Simulation summary

1. NaAlZrO4 [I-4]: PBEsol elastic tensor component C13 27.69 GPa, elastic tensor component C33 52.06 GPa, elastic tensor component C44 20.35 GPa, polycrystalline Poisson's ratio ν (Hill average) 0.279, polycrystalline longitudinal elastic wave velocity vl 4.684 km/s, transverse wave speed cT in a polycrystalline solid 2.592 km/s
2. BeCdSe2 [Cm], (010) plane strained biaxially by -1.5%: PBEsol frequency of the lowest Γ-point optical mode (negative values denote imaginary frequencies) 36.54 1/cm, mean clamped-ion dielectric constant 6.998, orientationally averaged refractive index in the long-wavelength limit 2.646
3. CaAu2GaGe [I4mm], constrained to the CaRh2GaGe lattice: PBEsol phonon-limited basal-plane resistivity at 300 K 22.13 μΩ-cm, e-ph resistivity at 300 K (I ∥ c) 16.48 μΩ-cm, λ 0.546, electronic mean free path ℓ at 300 K 6.380 nm
4. elpasolite Rb2KGaF6: r2SCAN atomic volume 17.0 Å^3/atom